rSCAN gives AuGaS2 [Cc] a theoretical bandgap energy of 1.7 eV.
HSE06+D3(BJ) predicts that YLu2F3Br6 [C2/m] (-1% uniaxial strain along [001]) has a theoretical bandgap energy of 4.8 eV.
QSGW predicts that orthorhombic LiGaSeS [I2₁2₁2₁, no. 24] (-1.5% biaxial strain in the (001) plane) has a theoretical bandgap energy of 4.8 eV.
SCAN+rVV10 gives tetragonal Ga₃P₂As [I4̄m2, no. 119] a theoretical bandgap energy of 1.6 eV.